DFT results

α-cristobalite SiO2(101) with 4.9 single silanols per nm², band of the umbrella of CH3 bonded to N (6 modes per cell) at the reacting site after the step O-H* + HfCp(NMe2)3 → O-Hf(NMe2)3* + CpH, 1.6 nm² cell; r2SCAN+rVV10 (remark: such values missed their lab check in r2SCAN+rVV10; the product may have lower forms); intensity-weighted band center in the harmonic approximation 1437 cm^-1; harmonic frequency with H replaced by D 1079 cm^-1